Co1 Mg2 O8 V2 in Cmce by Boltzmann equation in r2SCAN+U -> κC/(κP + κC) at T = 300 K (r2SCAN+U phonon BTE) 7.00 %, mean relative phonon linewidth at 300 K (BTE, r2SCAN+U) 1.60 %
Mn2 Ni1 O24 P6 V3 in R3 by Boltzmann equation in r2SCAN+U -> κC/(κP + κC) at T = 300 K (r2SCAN+U phonon BTE) 29.29 %, mean relative phonon linewidth at 300 K (BTE, r2SCAN+U) 2.93 %
double perovskite Ba2MnMoO6 in Fm-3m by Boltzmann equation in r2SCAN+U -> κC/(κP + κC) at T = 300 K (r2SCAN+U phonon BTE) 9.96 %, mean relative phonon linewidth at 300 K (BTE, r2SCAN+U) 2.91 %
La5 O12 V2 in C2 by Boltzmann equation in r2SCAN+U -> κC/(κP + κC) at T = 300 K (r2SCAN+U phonon BTE) 22.00 %, mean relative phonon linewidth at 300 K (BTE, r2SCAN+U) 4.60 %
Cr1 O6 Pd1 Ti1 in P42nm by Boltzmann equation in r2SCAN+U -> κC/(κP + κC) at T = 300 K (r2SCAN+U phonon BTE) 6.17 %, mean relative phonon linewidth at 300 K (BTE, r2SCAN+U) 1.87 %
AuVO4 in P-1 by Boltzmann equation in r2SCAN+U -> κC/(κP + κC) at T = 300 K (r2SCAN+U phonon BTE) 2.52 %, ratio of κph along the most conductive direction to that along the least conductive (300 K, Boltzmann equation, r²SCAN+U) 3.25, lattice thermal conductivity along the least conductive direction at 300 K (BTE, r2SCAN+U) 4.03 W/m·K, mean relative phonon linewidth at 300 K (BTE, r2SCAN+U) 1.83 %, r2SCAN+U BTE lattice thermal conductivity κ_lat at 300 K, averaged over x, y and z 9.71 W/m·K, average lattice thermal conductivity at 300 K for a grain size of 50 nm (r2SCAN+U) 4.4 W/m·K
Cu3 O12 Sn4 Sr1 in Im-3 by Boltzmann equation in r2SCAN+U -> κC/(κP + κC) at T = 300 K (r2SCAN+U phonon BTE) 4.00 %, mean relative phonon linewidth at 300 K (BTE, r2SCAN+U) 1.10 %
Hf1 O4 V1 in C2/m by Boltzmann equation in r2SCAN+U -> κC/(κP + κC) at T = 300 K (r2SCAN+U phonon BTE) 4.35 %, r2SCAN+U average phonon linewidth-to-frequency ratio at 300 K 2.3 %
Hf2MoO6 in P-1 by Boltzmann equation in r2SCAN+U -> κC/(κP + κC) at T = 300 K (r2SCAN+U phonon BTE) 1.69 %, mean relative phonon linewidth at 300 K (BTE, r2SCAN+U) 1.27 %
Fe1 Ge2 O6 Zn1 in C2/c by Boltzmann equation in r2SCAN+U -> κC/(κP + κC) at T = 300 K (r2SCAN+U phonon BTE) 9.28 %, mean relative phonon linewidth at 300 K (BTE, r2SCAN+U) 2.10 %
Ca1 Cu1 O7 V2 in P2/c by Boltzmann equation in r2SCAN+U -> κC/(κP + κC) at T = 300 K (r2SCAN+U phonon BTE) 53.77 %, mean relative phonon linewidth at 300 K (BTE, r2SCAN+U) 4.46 %
Ag2 Ca1 O4 in I41/a by Boltzmann equation in r2SCAN+U -> κC/(κP + κC) at T = 300 K (r2SCAN+U phonon BTE) 2.66 %, ratio of κph along the most conductive direction to that along the least conductive (300 K, Boltzmann equation, r²SCAN+U) 1.12, lattice thermal conductivity along the least conductive direction at 300 K (BTE, r2SCAN+U) 10.93 W/m·K, mean relative phonon linewidth at 300 K (BTE, r2SCAN+U) 1.10 %, average κ_lat (r2SCAN+U, 300 K) 11.4 W/m·K
Cr8 Fe3 Mg1 O16 in P-4m2 by Boltzmann equation in r2SCAN+U -> κC/(κP + κC) at T = 300 K (r2SCAN+U phonon BTE) 3.00 %, mean relative phonon linewidth at 300 K (BTE, r2SCAN+U) 0.80 %
Mg2Mn3O8 in R-3m by Boltzmann equation in r2SCAN+U -> κC/(κP + κC) at T = 300 K (r2SCAN+U phonon BTE) 1.58 %, r2SCAN+U average phonon linewidth-to-frequency ratio at 300 K 0.9 %
Sr2Mo3O8 in P63mc by Boltzmann equation in r2SCAN+U -> κC/(κP + κC) at T = 300 K (r2SCAN+U phonon BTE) 10.94 %, ratio of κph along the most conductive direction to that along the least conductive (300 K, Boltzmann equation, r²SCAN+U) 1.38, lattice thermal conductivity along the least conductive direction at 300 K (BTE, r2SCAN+U) 3.02 W/m·K, mean relative phonon linewidth at 300 K (BTE, r2SCAN+U) 1.94 %, average κ_lat (r2SCAN+U, 300 K) 3.40 W/m·K
Cu3 O18 Se6 Tl2 in P-1 by Boltzmann equation in r2SCAN+U -> κC/(κP + κC) at T = 300 K (r2SCAN+U phonon BTE) 22.00 %, r2SCAN+U average phonon linewidth-to-frequency ratio at 300 K 3.4 %